Computed values

At the ωB97X-D3(BJ) level, the TS of the oxidative addition RhCl(CO)(g) + PH3(g) → RhH(PH2)Cl(CO)(g) (on the singlet potential energy surface) shows a breaking phosphorus–hydrogen bond distance of 1.51 Å, a Mayer bond order of the breaking P–H bond of 0.77, a forming Rh–P bond length of 2.25 Å, a Mayer's bond order for the nascent rhodium-phosphorus bond of 0.82, a forming Rh–H bond length of 1.92 Å and a Mayer's bond order for the nascent rhodium-hydrogen bond of 0.23.